Q: What does transition-state theory on r2SCAN+rVV10 give for an isolated Cu adatom on 1 ML pseudomorphic Zn/Cu(100) (remark: not checked against measurements; the added element's arrangement is assumed)?
A: The Γ_hop per path in the easiest direction at 25 °C is 2.2e+10 s⁻¹ and the Γ_hop per path in the easiest direction at 100 °C is 6.1e+10 s⁻¹.